Computed values

We ran DFT-r2SCAN on Nb1 S3 Te1 V1 (P3m1, no. 156) (remark: doubtful: it includes the strain energy of another functional's geometry) and found that its formation energy is -0.97 eV per atom.
When SrPbH4 (P4/nmm) is calculated with PET-MAD-S 1.6+D3(BJ) (machine-learned potential), the formation energy is -0.16 eV per atom.
When N2 Ta1 Ti1 (P-6, no. 174) is calculated with DFT-PBE, the formation energy is -1.29 eV per atom.
We ran DFT-r2SCAN on Mo1 O5 W1 (Amm2, no. 38) (remark: doubtful: it includes the strain energy of another functional's geometry) and found that its formation energy is -2.17 eV per atom.
When Sr2LaNbO6 (P4/mmm) is calculated with AM05 (remark: doubtful: it includes the strain energy of another functional's geometry), the formation energy is -2.83 eV per atom.
We ran optB88-vdW on K3Cl2Br (P-3m1) and found that its formation energy is -2.15 eV per atom.
When ordered Hf0.25Zr0.75S2 (P-4m2, no. 115) is calculated with r2SCAN+D3(BJ), the formation energy is -1.66 eV per atom.
We ran PET-OMAD-S (machine-learned potential) on ordered Al0.875Ga0.125P0.5As0.5 (Pmm2, no. 25) and found that its formation energy is -0.48 eV per atom.
When Mo1 P3 Ta1 W1 (P3m1, no. 156) is calculated with DFT-r2SCAN (remark: doubtful: it includes the strain energy of another functional's geometry), the formation energy is -0.68 eV per atom.
We ran DFT-PBE on Cd3Bi2 (Pn-3m) and found that its formation energy is 0.16 eV per atom.
When C1 Ge3 Pb2 Si2 (Fmm2, no. 42) is calculated with PET-OMat-S (machine-learned potential), the formation energy is 0.41 eV per atom.
We ran DFT-PBEsol on Co2 Cu4 Ir1 Ni1 (P4/mmm, no. 123) and found that its formation energy is 0.23 eV per atom.
We ran DFT-r2SCAN on Al3 Si1 Ti4 (Cmmm, no. 65) and found that its formation energy is -0.49 eV per atom.
When ordered Hf0.75Ti0.25O2 (Pmm2, no. 25) is calculated with DFT-PBE, the formation energy is -3.35 eV per atom.
When zirconium carbosulfide MAX phase (P63/mmc, no. 194) is calculated with DFT-PBEsol, the formation energy is -1.52 eV per atom.
We ran PBE+D3(BJ) on Al2 S2 Se1 (P-3m1, no. 164) and found that its formation energy is -0.83 eV per atom.
When O9 Pb3 Ti2 Zr1 (P4/mmm, no. 123) is calculated with DFT-PBE (remark: doubtful: it includes the strain energy of another functional's geometry), the formation energy is -2.30 eV per atom.
We ran SevenNet-0 (machine-learned potential) on ordered PbTe0.25Se0.25S0.5 (Fmm2, no. 42) and found that its formation energy is -0.38 eV per atom.
When ordered Sb2S1.5Te1.5 (C2/m, no. 12) is calculated with rVV10, the formation energy is -0.19 eV per atom.
When scandium diiodide (Fm-3m, no. 225) is calculated with PET-OMat-S (machine-learned potential), the formation energy is -0.91 eV per atom.
We ran PET-OMAD-S (machine-learned potential) on Ga1 La1 Se3 (R3c, no. 161) (remark: doubtful: it relaxed to a cell whose proportions differ from the given one's by over 8%) and found that its formation energy is -1.07 eV per atom.
When Ba1 Ga2 O6 Zr1 (P4/mmm, no. 123) is calculated with DFT-PBEsol, the formation energy is -2.30 eV per atom.
We ran DFT-PBE on Al4 N1 P1 Sb2 (R3m, no. 160) and found that its formation energy is -0.18 eV per atom.
We ran DFT-PBE on W2GeSiO8 (Cmm2) (remark: doubtful: this method may have relaxed the cell to another structure than the given one) and found that its formation energy is -1.86 eV per atom.